Compound & System & Functional & Remark & Result \\
\hline
cyclo[CCH2CH2CHCHCH2CH2CH]* → cyclo[CCH2CH2CHCHCHCH2CH]* + H* on Rh(211) & - & rev-vdW-DF2 & this method missed its lab check & activation barrier from the adsorbed reactant 0.43 eV \\
reaction cyclo[CCHCHCHCH]* → CHCHCHCHC* on Si-terminated ZrSi2(021) (axes c < a < b) & - & rev-vdW-DF2 & this method missed its lab check & activation barrier from the adsorbed reactant 0.97 eV \\
Al–acac cleavage in Al(CH3CH(CH2)CH3)2(acac)* yielding Al(CH3CH(CH2)CH3)2* + acac* on the Al/Sc-terminated Al3Sc(111) slab & acac: acetylacetonate & optB88-vdW//rev-vdW-DF2 & the same calculation in rev-vdW-DF2 missed its lab check; DFT didn't follow the whole path & activation barrier from the adsorbed reactant 0.36 eV; energy of the transition state relative to the gas-phase reactant -1.36 eV \\
Ni(PF3)4* → Ni(PF3)3* + PF3* on Ni/Si-terminated NiSi(111) with 13.0 Si/nm² preadsorbed & 1.54 nm² cell & rev-vdW-DF2 & this method missed its lab check on clean surfaces' barriers; the surface itself rearranges; the search may have missed a lower arrangement of the layer & activation barrier from the adsorbed reactant 0.75 eV; reverse activation barrier from the separately adsorbed products 1.21 eV; energy of the transition state relative to the gas-phase reactant 0.19 eV \\
*BCl3 → *BCl2 + *Cl over W(110) & - & r2SCAN+rVV10//rev-vdW-DF2 & the same calculation in rev-vdW-DF2 missed its lab check & activation barrier from the adsorbed reactant 0.12 eV; energy of the transition state relative to the gas-phase reactant -2.27 eV \\
the reaction SiH3OCH(CH3)2* → SiH2OCH(CH3)2* + H* on Si-terminated C49-TiSi2(021) (axes a < c < b) & - & r2SCAN+rVV10//rev-vdW-DF2 & the same calculation in rev-vdW-DF2 missed its lab check; the barrier may be too low, as DFT didn't follow the whole path & activation barrier from the adsorbed reactant 0.17 eV; energy of the transition state relative to the gas-phase reactant -0.45 eV \\
CH2CH* → CH2* + CH* on the Mo/N-terminated β-Mo2N(001) surface & - & optB88-vdW//rev-vdW-DF2 & the same calculation in rev-vdW-DF2 missed its lab check & activation barrier from the adsorbed reactant 0.74 eV \\
splitting of SiCl3CH3* into co-products CH3* and SiCl3* on the (111) face of iridium & - & optB88-vdW//rev-vdW-DF2 & the same calculation in rev-vdW-DF2 missed its lab check; only an estimate, as no saddle converged & activation barrier from the adsorbed reactant 0.68 eV; energy of the transition state relative to the gas-phase reactant 0.07 eV \\
splitting of chemisorbed SiCl3 into adsorbed SiCl2 and a chlorine adatom on Si-terminated Mo3Si(110) & - & rev-vdW-DF2 & this method missed its lab check & activation barrier from the adsorbed reactant 0.33 eV \\
the reaction PH* → H* + P* on Si-terminated PtSi(011) (axes b < a < c) & - & r2SCAN+rVV10//rev-vdW-DF2 & the same calculation in rev-vdW-DF2 missed its lab check & activation barrier from the adsorbed reactant 0.61 eV \\
the reaction CCHCHCHCCHO* → CCCHCHCCHO* + H* on Mo(111) & - & RPBE//rev-vdW-DF2 & - & activation barrier from the adsorbed reactant 0.30 eV \\
splitting of chemisorbed CHNH into adsorbed HCN and a hydrogen adatom on Si-terminated NiSi2(111) & - & RPBE//rev-vdW-DF2 & - & activation barrier from the adsorbed reactant 1.59 eV \\
dissociation of adsorbed CH3CCH into adsorbed CH3CC and H on the Al/Ir-terminated IrAl(110) surface & - & optB88-vdW//rev-vdW-DF2 & the same calculation in rev-vdW-DF2 missed its lab check & activation barrier from the adsorbed reactant 1.58 eV; energy of the transition state relative to the gas-phase reactant -0.97 eV \\
splitting of chemisorbed SiI2OCH3 into adsorbed SiIOCH3 and an iodine adatom on Si-terminated NbSi2(10-12) & - & rev-vdW-DF2 & this method missed its lab check & activation barrier from the adsorbed reactant 0.09 eV \\
splitting of chemisorbed CHCHCHC into adsorbed CHCHCC and a hydrogen adatom on Si-terminated CoSi2(111) & - & r2SCAN+rVV10//rev-vdW-DF2 & the same calculation in rev-vdW-DF2 missed its lab check & activation barrier from the adsorbed reactant 1.49 eV \\
dissociation of Ta(CH3CH(CH2)CH3)Br4* into Ta(CH3C(CH2)CH3)Br4* and H* on Al-terminated Al3Ta(110) & - & r2SCAN+rVV10//rev-vdW-DF2 & the same calculation in rev-vdW-DF2 missed its lab check; the barrier may be too low, as DFT didn't follow the whole path & activation barrier from the adsorbed reactant 1.82 eV \\
the reaction Ti(N(CH3)2)2(C2H5)Cl* → Ti(N(CH3)2)2Cl* + C2H5* on Al-terminated γ-TiAl(110) & - & rev-vdW-DF2 & this method missed its lab check & activation barrier from the adsorbed reactant 0.62 eV \\
splitting of CHCHCCHC* into co-products CHCCHC* and CH* on the (0001) face of cobalt & - & r2SCAN+rVV10//rev-vdW-DF2 & the same calculation in rev-vdW-DF2 missed its lab check; its magnetic state may differ from rev-vdW-DF2's & activation barrier from the adsorbed reactant 1.35 eV \\
reaction CN* → C* + N* on Si-terminated hexagonal MoSi2(10-11) & - & RPBE//rev-vdW-DF2 & the surface itself rearranges; a much lower path may exist & activation barrier from the adsorbed reactant 2.05 eV \\
SiFCH3* → SiCH3* + F* step on the Si-terminated RhSi(011) slab (MnP prototype, axes b < a < c) & - & r2SCAN+rVV10//rev-vdW-DF2 & the same calculation in rev-vdW-DF2 missed its lab check & activation barrier from the adsorbed reactant 0.43 eV \\
*SiICH3 → *CH3 + *SiI on the Si-terminated (10-12) facet of TaSi2 & - & optB88-vdW//rev-vdW-DF2 & the same calculation in rev-vdW-DF2 missed its lab check; the surface itself rearranges & activation barrier from the adsorbed reactant 0.90 eV \\
the reaction SiF2(CH3)2* → SiF(CH3)2* + F* on Ru(0001) & - & rev-vdW-DF2 & this method missed its lab check; DFT didn't follow the whole path & activation barrier from the adsorbed reactant 0.80 eV; energy of the transition state relative to the gas-phase reactant 0.40 eV \\
dissociation of adsorbed NHN into adsorbed N2 and H on the N/Ti-terminated TiN(100) surface & - & optB88-vdW//rev-vdW-DF2 & the same calculation in rev-vdW-DF2 missed its lab check; the saddle is mainly another motion than the bond's breaking & activation barrier from the adsorbed reactant 0.61 eV \\
the reaction Co(CH3C(CH2)CH3)Cl* → CoCl* + CH3C(CH2)CH3* on Al/Co-terminated CoAl(110) & - & rev-vdW-DF2 & this method missed its lab check; the saddle has no imaginary mode on a rigid slab; the program warned about an electronic state & activation barrier from the adsorbed reactant 0.69 eV \\